First-principles data

[HSE06 (partly with r2SCAN force constants) + T-matrix and Boltzmann transport] zinc-blende BP (F-43m), Ni interstitial (Ni_{i}), neutral, 1e20 defects/cm³ (remark: the same calculation in r2SCAN missed its lab check): lattice thermal conductivity at 200 K = 339 W/(m K), lattice thermal conductivity at 400 K = 187 W/(m K), lattice thermal conductivity at 600 K = 133 W/(m K)
[rev-vdW-DF2] reaction step from N(CH3)2* and CH3OH* to HN(CH3)2* and CH3O* on the Mo(321) facet (remark: not checked against measurements): reaction energy (each species adsorbed separately) = -0.52 eV
[r2SCAN+rVV10] amorphous SiCN:H with a hydrogen content of 21 at.% (simulation cell Si46N32C26H28), one Ne atom, at one cell's bottleneck, in a ring of 8 Si, 4 C and 4 N atoms, centred 1.64 Å from the nearest atom of the undisturbed glass, closest contact Ne to H 1.97 Å (remark: not checked against measurements; the glass is a bond-switching model; the top is approximate, as no saddle converged): barrier to permeation (highest point of the easiest path through the glass, relative to the free gas) = 0.71 eV, barrier to diffusion (highest point of the easiest path through the glass, relative to the lowest site) = 0.88 eV, zero-point correction to the barrier to permeation = 0.03 eV
[r2SCAN meta-GGA] aluminum nitride (AlN), O–O defect pair (ON–ON), in its lowest form at each charge (remark: not checked against measurements): transition level above valence band (0/-2) = 4.89 eV, pressure coefficient of the transition level's height above the valence band (0/-2) = 15 meV/GPa, pressure coefficient of the transition level's depth below the conduction band (0/-2) = 27 meV/GPa
[rev-vdW-DF2] AlH(CH3)2Cl adsorbate on Al3Ta(110), Al-terminated: net Bader charge on the adsorbate = -0.90 e, work function change on adsorption (one adsorbate per 1.4 nm²) = 0.27 eV, highest harmonic wavenumber of the adsorbate = 3009 cm-1
[r2SCAN-D4//ωB97X-D3(BJ)] gas-phase dissociative electron attachment e⁻ + SiHEt2 → SiHEt⁻ + C2H5 (remark: not checked against measurements): thermochemical threshold energy at 0 K = 1.61 eV
[rev-vdW-DF2] AlI3 on Al/Rh-terminated RhAl(110) (remark: this method missed its lab check on binding energies; some starts fell apart, so it may be short-lived): harmonic free energy of adsorption at 10 Pa (200 °C) = -1.73 eV, harmonic free energy of adsorption at 10 Pa (300 °C) = -1.47 eV, harmonic free energy of adsorption at 10 Pa (400 °C) = -1.20 eV
[HSE06-D3//r2SCAN+rVV10] N2O/Ge(100) adsorption system, bare p(2×2) substrate with buckled dimers, coverage 0.78 per nm², intact (remark: the same calculation in r2SCAN+rVV10 missed its lab check; at best metastable, as a reacted form is lower in r2SCAN+rVV10): adsorption energy (negative if bound) = -0.29 eV
[LAK on r2SCAN geometries] amorphous In-Ga-Zn oxide (In:Ga:Zn = 2:1:1), O atom (bonded to 1 In, 1 Ga and 1 Zn; 2.07 Å from the defect) at interstitial H (charge +1; as a hydroxyl; nearest metals In at 2.6 Å, In at 2.8 Å, Ga at 2.8 Å, In at 2.9 Å and Ga at 3.1 Å) (remark: such values missed their lab check; a learned potential made the glass): quadrupole coupling C_Q of ¹⁷O = 2.99 MHz
[r2SCAN+rVV10] scandium-doped Hf0.5Zr0.5O2 in the polar Pca2_1 phase, Sc on 6.25% of cation sites with compensating V_O on 1.56% of O sites, (001) film at +2% biaxial strain, one quasi-random Hf15Zr15Sc2O63 cell, single domain, axis 1 the long one and 3 along the polarization as counted from fluorite (remark: not checked against measurements): elastic constant C44 = 81 GPa, elastic constant C55 = 69 GPa, elastic constant C66 = 101 GPa
[transition-state theory on RPBE//r2SCAN+rVV10] low-cristobalite SiO2(101) carrying 4.9 single (Q³) SiOH groups per 100 Å², reaction O-TaCl4* + H → O-TaCl3* + HCl (ligand's removal by a hydrogen atom; following O-H* + TaCl5 → O-TaCl4* + HCl; the grafted Ta is bonded to one O and one OH of the surface), 1.63 nm² cell (remark: not checked against measurements): log10 of the rate of crossing the barrier in s⁻¹ (from the gas at 1 Torr, per free site, 100 °C) = 3.2, log10 of the rate of crossing the barrier in s⁻¹ (from the gas at 1 Torr, per free site, 200 °C) = 3.7, log10 of the rate of crossing the barrier in s⁻¹ (from the gas at 1 Torr, per free site, 300 °C) = 4.0, log10 of the rate of crossing the barrier in s⁻¹ (from the gas at 1 Torr, per free site, 400 °C) = 4.2
[HISS] zinc-blende SiGe (F-43m), interstitial Ge, an ordered alloy, net spin 1 μB at charge +1 and 0 μB at charge 0, in a metastable form at charge +1 (remark: one charge is never the lowest (negative U); the same atoms are lower as another defect; one vibration describes it poorly; such barriers missed their lab check, and real ones can be far lower): Marcus capture barrier (electron capture at charge +1) = 0.29 eV, classical capture barrier from the configuration-coordinate curves (hole capture at charge 0) = 0.00 eV, Marcus capture barrier (hole capture at charge 0) = 0.00 eV
[r2SCAN+rVV10] Br on P's site in free-standing monolayer phosphorene (remark: such values missed their lab check): transition level above valence band (0/-1) = 1.23 eV, transition level below conduction band (0/-1) = -0.20 eV, transition level relative to the vacuum level (0/-1) = -3.97 eV
[r2SCAN+rVV10] Pca2_1 ZrO2 (001) slab in vacuum (8 cation layers), polar axis c, bare, faces named by its polarization as cut (remark: not checked against measurements): energy of the crystal that it was cut from relative to the bulk monoclinic (P21/c) phase = 34.8 meV per cation
[r2SCAN+rVV10] Sc substituting for Ga at the 180° domain wall on (21-30) in wurtzite GaN, an IDB* with a kink every 2½ cells, whose step moves those kinks, charge 0, one defect per 87 Å² of wall (remark: not checked against measurements): barrier for the wall to step through the defect (easier direction) = 0.934 eV, barrier for the wall to step through the defect (harder direction) = 0.939 eV, highest overall climb for the wall to pass the defect (easier direction) = 1.266 eV, highest overall climb for the wall to pass the defect (harder direction) = 1.298 eV, barrier for the same area of wall without the defect = 1.138 eV
[r2SCAN ΔSCF on r2SCAN+rVV10 geometries] hydroxylated monoclinic HfO2 (-111) facet with 2.3 terminal OH and 2.3 μ-OH groups per nm², Hf atom (in C12H30HfN3; bonded to 3 N and C, and to 2 O of the surface) of the adsorbed product of the step O-H* + Hf(NEt2)4 → O-Hf(NEt2)3* + HNEt2, coverage 0.76 per nm² (remark: its lab check passed, but had no case like this; its calibration, in a metal, may not carry over; the product may have lower forms; less sure for a transition metal in a compound): core-level Hf 4f7/2 binding energy (from the vacuum level of the adsorbate-free surface, calibrated to one measured line) = 20.66 eV